Calculated properties

At the r2SCAN level, NbMn2Ni9 in P4/mmm (remark: the magnetic order is undecided) shows a net magnetic moment μ of 0.94 Bohr magnetons per atom.
According to r2SCAN+rVV10, the (100) surface of Ag2HgSiSe2S2 in C2 has a valence band maximum below the vacuum level of 5.21 eV.